## BaSrPb2O6 (Imm2), sheared by +3% between the [100] and [010] axes
WC results
theoretical band gap: 0.31 eV

## GaSn3 (Fm-3m), under 1.5 GPa
CHGNet 0.3.0 (machine-learned potential) results
volume: 24.8 Å³/atom

## In2SeS, sheet
r2SCAN meta-GGA results
remark: without LO-TO splitting
highest zone-center phonon: 275 cm-1

## In4SbP3 (P-43m), +3% biaxial strain in the (001) plane
DFT (PBEsol) results
energy relative to the unstrained cell: 11.22 meV/atom
mean in-plane stress, positive in tension: 2.140 GPa